| Compound | Space group | Method | Lowest optical-branch frequency at the BZ center (negative for an imaginary mode) [cm^-1] |
|---|---|---|---|
| Au4V2O7 | P-3m1 | PET-MAD-S 1.6 (machine-learned potential) | -238.1 |